Computed values

| Formula | Space group | Method | Result |
|---|---|---|---|
| BiSb₂Y₃ | Immm, #71 | r2SCAN+rVV10 | plasma frequency ωp 2.22 eV; √⟨v_F²⟩ 7.09 ×10⁵ m/s; figure of merit ρ0λ 72.2 ×10⁻¹⁶ Ω m²; minimum plasma energy ħω_p 2.21 eV; ħω_p (max) 2.23 eV; ρ × λ (best axis) 71.0 ×10⁻¹⁶ Ω m² |
| Br₄CsNiTl | P2₁/m, #11 | r2SCAN+U+rVV10 | calculated min. direct gap 2.17 eV; calculated Eg (with SOC) 2.11 eV |
| LaN₃V | P1, #1 | DFT (r2SCAN) | C45 -8.0 GPa; C46 2.0 GPa; C56 15.4 GPa |
| F₄MoNa₂O₂ | P2₁/c, #14 | r2SCAN shifted to the HSE06 gap | long-wavelength refractive index 1.62; ε_inf 2.63; real refractive index (589 nm) 1.65; zero-frequency electronic birefringence Δn(0) 0.183; Δn(589 nm) 0.200; νd 35 |
| B₂Ir₅Mg₂Sn | P4/mbm, #127 | DFT (r2SCAN) | average interband ε₂ between 800 and 2500 nm 25 |
| Ba3Ir4Sn4 | I-43m | DFT (r2SCAN) | bare Drude plasma energy 2.47 eV; energy of the lowest plasmon mode 11.91 eV; solar absorptance αs (opaque) 53 %; luminous transmittance of a 10 nm thick film 32 %; average interband ε₂ between 800 and 2500 nm 18 |
| C7H7BrO | P21 | r2SCAN+rVV10 | zz component of the O electric-field-gradient tensor in its principal axis system -15.7 ×10²¹ V/m²; asymmetry parameter η of the O EFG tensor 0.96; O NQCC (absolute value) 9.70 MHz; highest nuclear quadrupole resonance frequency of oxygen 2.58 MHz; zz component of the Br electric-field-gradient tensor in its principal axis system 72.6 ×10²¹ V/m²; asymmetry parameter η of the Br EFG tensor 0.10 |
| Nb₂O₉Sr₄ | Immm, #71 | DFT (r2SCAN) | niobium 4d occupation number per atom 2.6; normalized first moment of the occupied Nb 4d projected density of states about the VBM -3.48 eV; oxygen 2p occupation number per atom 5.1; normalized first moment of the occupied O 2p projected density of states about the VBM -1.92 eV |